compound, case, method, remark, result
gaseous ReI2⁻, anion of: rhenium diiodide, ωB97M-V//ωB97X-D3(BJ), -, spin multiplicity of the ground state 5
gaseous Mg(allyl)⁺, cation of: (allyl)magnesium, ωB97M-V//ωB97X-D3(BJ), -, spin multiplicity of the ground state 1
gaseous MoCpH(CO)2⁻, anion of: dicarbonyl(cyclopentadienyl)hydridomolybdenum, ωB97M-V//ωB97X-D3(BJ), -, spin multiplicity of the ground state 2
gaseous AlCl(NEt2)⁻, anion of: chloro(diethylamido)aluminium, ωB97M-V//ωB97X-D3(BJ), -, spin multiplicity of the ground state 1
gaseous Ru(allyl)Br(CO)⁺, cation of: (allyl)bromo(carbonyl)ruthenium, ωB97M-V//ωB97X-D3(BJ), -, spin multiplicity of the ground state 2
gaseous MoCp(CO)3⁻, anion of: tricarbonyl(cyclopentadienyl)molybdenum, ωB97M-V//ωB97X-D3(BJ), -, spin multiplicity of the ground state 1
gaseous NtBu, name: tert-butylnitrene, ωB97M-V//ωB97X-D3(BJ), -, spin multiplicity of the ground state 3
gaseous HfH2F⁻, anion of: fluorodihydridohafnium, ωB97M-V//ωB97X-D3(BJ), -, spin multiplicity of the ground state 1
gaseous RuCpEt(CO)⁺, cation of: carbonyl(cyclopentadienyl)(ethyl)ruthenium, ωB97M-V//ωB97X-D3(BJ), -, spin multiplicity of the ground state 2
gaseous Co(Me-amd)2, "Me-amd: N,N'-dimethylacetamidinato", ωB97M-V//PBE0-D3(BJ), a ground state's spin is unsure, ground-state spin multiplicity 4
gaseous C2F3⁺, cation of: trifluorovinyl radical, ωB97M-V//ωB97X-D3(BJ), a ground state's spin is unsure, spin multiplicity of the ground state 3
gaseous FeCp(SiH3)(CO), name: carbonyl(cyclopentadienyl)(silyl)iron, ωB97M-V//ωB97X-D3(BJ), -, spin multiplicity of the ground state 3
gaseous WO(OH)⁺, cation of: hydroxooxotungsten, ωB97M-V//ωB97X-D3(BJ), -, spin multiplicity of the ground state 3
gaseous MoO(NH2)2, name: diamidooxomolybdenum, ωB97M-V//ωB97X-D3(BJ), a ground state's spin is unsure, spin multiplicity of the ground state 1
gaseous PtOCl⁻, anion of: chlorooxoplatinum, ωB97M-V//ωB97X-D3(BJ), -, spin multiplicity of the ground state 3
gaseous WBr4, -, ωB97M-V//PBE0-D3(BJ), -, ground-state spin multiplicity 3
gaseous Rh(N2)⁺, cation of: (dinitrogen)rhodium, ωB97M-V//ωB97X-D3(BJ), -, spin multiplicity of the ground state 3
gaseous WCl2(OH)⁺, cation of: dichloro(hydroxo)tungsten, ωB97M-V//ωB97X-D3(BJ), a ground state's spin is unsure, spin multiplicity of the ground state 3
gaseous Rh(O2CH)3, name: tris(formato)rhodium, ωB97M-V//ωB97X-D3(BJ), -, spin multiplicity of the ground state 1
gaseous HfCl(NH2), name: amidochlorohafnium, ωB97M-V//ωB97X-D3(BJ), the spin-orbit correction may lower a closed shell slightly too much, spin multiplicity of the ground state 1
gaseous V(iPr)Cl3⁺, "rearranged, cation of: trichloro(isopropyl)vanadium", ωB97M-V//ωB97X-D3(BJ), -, spin multiplicity of the ground state 3
gaseous Ga(NMe2), -, ωB97M-V//PBE0-D3(BJ), -, ground-state spin multiplicity 1
gaseous Pb(NEt2)2, -, ωB97M-V//PBE0-D3(BJ), -, ground-state spin multiplicity 1
gaseous MoCpH(CO)3⁻, "rearranged, anion of: tricarbonyl(cyclopentadienyl)hydridomolybdenum", ωB97M-V//ωB97X-D3(BJ), -, spin multiplicity of the ground state 2